Computed values

CeNiCu (C2/m), (20-1) surface; r2SCAN meta-GGA (remark: on (20−1), C next to Ce, Cu and Ni, O to Ce); r2SCAN E_act for CO2_ads dissociation: 0.48 eV; transition-state energy ETS for dissociative adsorption of CO2 (r²SCAN): -2.03 eV
rhombohedral Al5Zn12La2(10-11) slab (R-3m); r2SCAN meta-GGA (remark: on (10−11), C next to Zn, O to Al and La); r2SCAN E_act for CO2_ads dissociation: 0.66 eV
tetragonal Ga5CoTi(112) slab (P4/mmm); r2SCAN meta-GGA (remark: on (112), C next to Co, O to Co and Ga); r2SCAN E_act for CO2_ads dissociation: 0.45 eV; EFS(CO2 dissociation, adjacent fragments, r²SCAN): -0.55 eV
hexagonal Ni6ScGe4(20-21) slab (P-6m2); r2SCAN meta-GGA (remark: on the NiGe side of (20−21), C next to Ni, O to Ni and Sc); r2SCAN E_act for CO2_ads dissociation: 0.26 eV; transition-state energy ETS for dissociative adsorption of CO2 (r²SCAN): -1.08 eV
tetragonal SnInSc(116) slab (I41/amd); r2SCAN meta-GGA (remark: on (116), C next to Sn, O to Sc); r2SCAN E_act for CO2_ads dissociation: 1.27 eV
hexagonal PdNiSi(11-21) slab (P-62m); r2SCAN meta-GGA (remark: on the NiSi side of (11−21), C next to Ni, O to Si); r2SCAN E_act for CO2_ads dissociation: 0.26 eV
tetragonal SnThSe(001) slab (P4/nmm); r2SCAN meta-GGA (remark: on (001), next to Th); r2SCAN E_act for CO2_ads dissociation: 1.42 eV; energy barrier for dissociating gaseous CO2 on the surface (r²SCAN): 1.012 eV; EFS(CO2 dissociation, adjacent fragments, r²SCAN): 0.33 eV; transition-state energy ETS for dissociative adsorption of CO2 (r²SCAN): 1.01 eV
orthorhombic WScB3(131) slab (Cmcm); r2SCAN meta-GGA (remark: on (131), next to B and Sc); r2SCAN E_act for CO2_ads dissociation: 1.13 eV; EFS(CO2 dissociation, adjacent fragments, r²SCAN): -2.41 eV